SrFe6Sb [P-6m2] was studied in DFT-r2SCAN, where its density equals 6.94 g/cm³, its energy above competing phases equals 593 meV/atom, its cohesive energy equals 3.74 eV/atom and its states at Fermi level equals 0.73 per eV per atom.
Within r²SCAN+U, FeRhO3 [R-3] is found to have a formation energy of -1.30 eV per atom.
La3Cu3MnO7 [R3m] was studied in r²SCAN+U, where its formation energy equals -2.47 eV per atom.
V2Se3 [R-3c] was studied in r²SCAN+rVV10 (remark: the magnetic order is undecided), where its largest atomic moment equals 1.94 μB, its magnetisation equals 0.47 T and its size of the spin polarisation at Fermi level equals 100 %.
Th11Os8Ta2B2O20 [P4/mmm] was studied in DFT-r2SCAN, where its density equals 12.46 g/cm³, its energy above competing phases equals 29 meV/atom, its cohesive energy equals 8.02 eV/atom and its states at Fermi level equals 0.21 per eV per atom.
MnAuF3 [P21/c] was studied in r²SCAN+U, where its density equals 7.61 g/cm³, its energy above competing phases equals 37 meV/atom and its states at Fermi level equals 0.09 per eV per atom.
Within r²SCAN+rVV10, Zn2Nb2Se5 [P1] is found to have a density of 6.10 g/cm³, an energy above competing phases of 59 meV/atom, a cohesive energy of 4.27 eV/atom and a states at Fermi level of 0.05 per eV per atom.
BiGaO3 [R3c] was studied in DFT-r2SCAN, where its calculated band gap equals 3.60 eV.
Within DFT-r2SCAN, the NaIn3(11-2) surface [C2/m] is found to have a work function of 3.70 eV.
the L10 iron platinum(102) surface [P4/mmm] was studied in DFT-r2SCAN, where its surface energy equals 2.23 J/m².
Mn2Ga3 [P4/m] was studied in DFT-r2SCAN, where its volume equals 14.4 Å³ per atom.
Within r²SCAN+U, Zn2Ti2O5 [Pm] is found to have a calculated band gap of 0.00 eV.
Cr3Al2C [P4132] was studied in DFT-r2SCAN, where its magnetic moment equals 0.35 μB per atom.
Within r²SCAN+U, BaCuFeO3 [P4/nmm] is found to have a calculated band gap of 1.00 eV.
Within DFT-r2SCAN, α-germanium(II) sulfide is found to have a bulk modulus of 23 GPa. In the lab, it shows a bulk modulus of 40.7 GPa (alpha-SnS type).
Within r²SCAN+U, Ba4Mo2TcO12 [R-3m] is found to have a bulk modulus of 118 GPa.